At the HSE06 level, Rh on Ge's site in alpha-GeTe [R3m] (remark: this charge state isn't settled) shows a r_min(Rh–Te), charge state q = +1 of 2.67 angstrom, a rhodium displacement from the lattice site in the +1 charge state of 0.30 angstrom, a r_min(Rh–Ge), charge state q = -1 of 2.39 angstrom, a rhodium displacement from the lattice site in the -1 charge state of 2.77 angstrom, a r_min(Rh–Ge), charge state q = -2 of 2.44 angstrom and a rhodium displacement from the lattice site in the -2 charge state of 2.73 angstrom.